DFT results

vanadium oxide V₈O in P4₂/mnm | r2SCAN | cell length a: 8.686 Å | lattice parameter c: 2.957 Å | mass density: 6.306 g/cm³ | nearest-neighbor distance averaged over all atoms: 2.199 Å | average distance between O and its 6 nearest neighbours: 2.023 Å
Rh-Cu compound RhCu in P4/nmm | HSE06 | electronic density of states near the Fermi level (within about 0.4 eV): 0.582 states/eV per atom
Ti-Ga compound Ti₃Ga in Pmmn | MS-B86bl | electronic density of states near the Fermi level (within about 0.2 eV): 0.806 states/eV per atom
Ta3WS7Se in Cm, I substituting for S (site 6 of 7), 1 in 21 | BEEF-vdW | substitutional energy: 0.60 eV
Ti₃CAsN in P-3m1, P atom occupying a N lattice site, 1/8 substitution | PBEsol | substitutional energy: 2.79 eV
SrHOBr(010) surface in C2/m, thickness t = 10.6 Å | r2SCAN+D3(BJ) | electron affinity: 1.29 eV
Pt-Ni-Cu compound Pt₄NiCu₄ in I4/mmm | PBEsol+DMFT | maximum PM-phase persistent d-shell moment: 0.208 Bohr magnetons | largest unscreened (instantaneous) d-shell local moment: 1.032 Bohr magnetons | ratio of the quasiparticle effective mass to the band mass: 1.135
Sr-Mg-Zn compound Sr₅MgZn₂ in Fmmm, neutral Mg vacancy, 32-atom cell, μi = μi(pure element) | PBEsol | E_f: 0.48 eV
potassium bromide KBr₃ in P-1, (001) facet, thickness t = 14.0 Å | PBEsol | theoretical lowest direct bandgap: 1.872 eV
NbWS3Te in Pm, neutral Te-on-W antisite, 36-atom cell, from the pure elements | rev-vdW-DF2 (remark: doubtful: it includes the strain energy of another functional's geometry) | E_f: 3.97 eV
V4Cr2Mn3 in P-3m1 | PBEsol | elastic stiffness c33: 369.6 GPa | elastic stiffness c44: 143.0 GPa | νH: 0.303 | polycrystalline longitudinal sound velocity: 7.400 km s⁻¹ | S-wave velocity of the polycrystalline material: 3.934 km s⁻¹ | Debye temperature (elastic): 579.6 K
La2Ru2GeSi in P4mm, neutral Ru vacancy, 24-atom cell | r2SCAN | average outward relaxation of the first-neighbor shell around the defect: -0.054 Å | maximum host-atom displacement: 0.114 Å
titanium niobium gallium carbide TiNbGaC in P6₃mc, neutral Ti on the Nb site, 32-atom cell, μi = μi(pure element) | vdW-DF2 (remark: doubtful: it includes the strain energy of another functional's geometry) | E_f: -0.53 eV
SrPdAuAsBi in P4/nmm | v2-sregTM | electronic density of states near the Fermi level (within about 0.4 eV): 0.437 states/eV per atom
BaMnF4 in Cmc21, (010) surface, 15.1 Å film | HSEsol (remark: not the ground state) | electron affinity: 1.46 eV
Pt-Pd-Au compound PtPd₃Au₂ in P4/mmm, neutral Pt on the Au site, 24 atoms per supercell | PBEsol | electronic density of states near the Fermi level (within about 0.4 eV): 1.187 states/eV per atom